1. gaseous GaCl2(OtBu): PBE0-D3(BJ) dipole moment μ 2.40 D, E_HOMO -8.42 eV, calculated HOMO-LUMO energy gap 6.89 eV, vibrational zero-point energy 337.3 kJ mol⁻¹, standard molar entropy at 298 K 438 J/(mol K), harmonic frequency of the mode with the highest IR intensity 998 cm⁻¹
2. gaseous Ni(CH3N(CH3)CH2CHN(CH3)CH3)Cl2: ωB97X-D3(BJ) (remark: spin-contaminated) molecular dipole moment 7.64 D
3. gaseous Ag(nacnac), nacnac: N,N'-dimethyl-2,4-pentanediiminato: PBE0-D3(BJ) dipole moment μ 0.94 D, E_HOMO -5.02 eV, calculated HOMO-LUMO energy gap 3.65 eV, vibrational zero-point energy 506.2 kJ mol⁻¹, standard molar entropy at 298 K 454 J/(mol K), harmonic frequency of the mode with the highest IR intensity 1536 cm⁻¹
4. gaseous [TiI4]2: PBE0-D3(BJ) dipole moment μ 0.00 D, E_HOMO -7.63 eV, calculated HOMO-LUMO energy gap 3.99 eV, vibrational zero-point energy 18.2 kJ mol⁻¹, standard molar entropy at 298 K 655 J/(mol K), harmonic frequency of the mode with the highest IR intensity 336 cm⁻¹